First-principles data

RPBE predicts that N diffusion along the coincidence interface of Mo(110) with β-Si3N4(0001) (matched at 15:2 surface cells, rotated by 19.5°, Si3N4 strained by 3.6% and 1.5%) (remark: the same calculation in r2SCAN missed its lab check; an idealized interface) has an energy barrier for interstitial nitrogen migration parallel to [-111] of 2.47 eV and an energy barrier for interstitial nitrogen migration parallel to [1-12] of 2.17 eV.

rev-vdW-DF2 gives Sn substituting for one Mo atom at a depth of 2.4 Å in Si-terminated hexagonal MoSi2(10-11) (remark: this method missed its lab check on pure metals; metastable, as a structure with a displaced host atom lies over 1 eV lower) a substitutional defect formation energy with chemical potentials from solid α-Sn and solid Mo of 4.45 eV and an energy change on moving the impurity to this site from an equivalent site 4.6 Å below the surface of -0.69 eV.